First-principles data

amorphous SiO2 with a surface OH density of 4.1 nm⁻², surface O atom (bonded to Si, and to Si of the adsorbate; 0.4 Å below the adsorbate-free surface's top heavy atom) beside the adsorbed product of the step O-Si(OMe)3* + H2O → O-Si(OH)(OMe)2* + MeOH (earlier: Si(OMe)4 binds at O-H and loses OMe as MeOH), coverage 0.69 per nm²
functional: r2SCAN+rVV10
remark: one small patch, and a learned potential made the glass; the surface is metastable, as it has a lower form; the product may have lower forms
oxygen–silicon bond length: 1.61 Å
bond length between surface O and adsorbate Si: 1.64 Å

4H-SiC(0001) with each outermost Si capped by one OH, surface O atom (bonded to Si, and to C of the adsorbate; level with the adsorbate-free surface's top heavy atom) beside reacted CF2 (turned into CHF2 (with H from the slab, on O)), coverage 1.02 per nm²
functional: r2SCAN+rVV10
remark: an idealized termination; other products may be lower
oxygen–silicon bond length: 1.66 Å
bond length between surface O and adsorbate C: 1.34 Å